compound; case; method; remark; harmonic wavenumber [cm-1]
hydroxylated (101) face of α-cristobalite SiO2 with 4.9 OH nm⁻² present as single silanols; band of the bend of OH bonded to Hf and Si (one mode per cell) at the reacting site after the step O-H* + Hf(OEt)4 → O-Hf(OEt)3* + EtOH, cell area 1.6 nm²; r²SCAN+rVV10; "such values missed their lab check in r2SCAN+rVV10; the product may have lower forms"; 913